Computed values

Compound, Symmetry, Case, Functional, Remark, Result
MoYSe3, P3m1, -, PBE+D3(BJ), -, density of states within about 0.2 eV of the Fermi energy 0.484 states/eV per atom; spin polarisation of the electronic states near the Fermi level 1.12 %; largest atomic spin magnetic moment 1.070 Bohr magnetons
cubic ScN, -, -, DFT (LDA), -, density of states within about 0.2 eV of the Fermi energy 0.034 states/eV per atom; Voigt–Reuss–Hill shear modulus 176.7 GPa; Young's modulus (Voigt–Reuss–Hill average) 420.9 GPa; C11 465.1 GPa; C12 107.9 GPa; C44 175.5 GPa
NiCu3, Pm-3m, -, DFT-PBE, -, density of states within about 0.2 eV of the Fermi energy 0.525 states/eV per atom; mean carrier speed at the Fermi energy 4.900 10⁵ m/s
hcp Pd, -, +6.75% shear strain between [1-100] and [0001], DFT-PBE, -, density of states within about 0.2 eV of the Fermi energy 2.415 states/eV per atom; mean carrier speed at the Fermi energy 2.142 10⁵ m/s; elastic strain energy 5.955 meV atom⁻¹; τ_shear 1.846 GPa
SnCo2Li, Fm-3m, -, BLYP, "doubtful: the average over energy may be far from the value at the Fermi level itself, and can even change the other way", density of states within about 0.2 eV of the Fermi energy 0.730 states/eV per atom
B2 ZnAu, -, at 15 GPa, DFT (r2SCAN), -, density of states within about 0.2 eV of the Fermi energy 0.213 states/eV per atom; mean carrier speed at the Fermi energy 16.10 10⁵ m/s
Ni3Pd3CoMn, P-4m2, -1% biaxial strain in the (001) plane, DFT-PBE, -, density of states within about 0.2 eV of the Fermi energy 1.089 states/eV per atom; spin polarisation of the electronic states near the Fermi level -66.13 %; largest atomic spin magnetic moment 3.801 Bohr magnetons; elastic strain energy 1.939 meV atom⁻¹; mean in-plane normal stress in the tension-positive convention -2.303 GPa
ReMoS2Se2, -, "sheet, +4.5% uniaxial strain in its plane, at right angles to a shortest lattice vector", DFT-PBEsol, -, density of states within about 0.2 eV of the Fermi energy 0.498 states/eV per atom; elastic strain energy 14.78 meV atom⁻¹; 2D uniaxial stress σ (positive in tension) 3.553 N/m